Task: estimate the r2SCAN result for the (10-11) surface of CaCu5-type YFe5 (space group P6/mmm) (ending in half a plane of Fe over Fe and YFe2).
Answer: direction-averaged surface stress (tensile positive) 1.1 N/m

Task: estimate the r2SCAN result for CaCu5-type Ni5La(10-11) (outermost layer half a layer of Ni, subsurface Ni and LaNi2).
Answer: direction-averaged surface stress (tensile positive) 1.4 N/m

Q: What does r2SCAN give for tetragonal IrCa4(110) (space group I4_1/amd, #141) (outermost layer 2 Ca, subsurface Ir)?
A: The direction-averaged surface stress (tensile positive) is 0.4 N/m.

Task: estimate the r2SCAN result for tetragonal RhSbO4(110) (space group I4_1md, #109) (outermost layer 2 O, subsurface RhSb).
Answer: direction-averaged surface stress (tensile positive) 1.7 N/m

Task: estimate the r2SCAN result for orthorhombic Mo2N(010) (space group Pbcn, #60) (outermost layer N, subsurface 2 Mo).
Answer: direction-averaged surface stress (tensile positive) 0.8 N/m

Task: estimate the r2SCAN+rVV10 result for the (10-10) surface of hexagonal Ge2Sb2Te5 (space group P-3m1) (ending in Te (out of SbTe2) over SbTe (out of SbTe2) and Ge2Te).
Answer: direction-averaged surface stress (tensile positive) 0.7 N/m

Q: What does r2SCAN give for rhombohedral YbNaS2(10-11) (space group R-3m, #166) (outermost layer half a layer of S, subsurface half a layer of Yb, half a layer of S and Na)?
A: The direction-averaged surface stress (tensile positive) is 0.2 N/m.

Q: What does r2SCAN give for orthorhombic ZnRhMg2(100) (space group Cmcm, #63) (outermost layer Mg, subsurface RhZn)?
A: The direction-averaged surface stress (tensile positive) is 1.3 N/m.

Task: estimate the r2SCAN result for tetragonal PtNi4(110) (space group I4/m, #87) (outermost layer Ni, subsurface Ni and Pt).
Answer: direction-averaged surface stress (tensile positive) 1.2 N/m

Q: What does r2SCAN give for the (10-10) surface of NiRh3Ga2 (space group P-3m1) (ending in half a plane of NiRh over RhGa)?
A: The direction-averaged surface stress (tensile positive) is 1.9 N/m.

Task: estimate the r2SCAN result for monoclinic ZrCu2Sr2Se5(10-1) (space group C2/m, #12) (outermost layer Cu, subsurface Se).
Answer: direction-averaged surface stress (tensile positive) 0.2 N/m

Task: estimate the r2SCAN+U result for perovskite VSmO3(100) (outermost layer 2 O, subsurface Sm) (remark: 4f levels left out).
Answer: direction-averaged surface stress (tensile positive) 0.4 N/m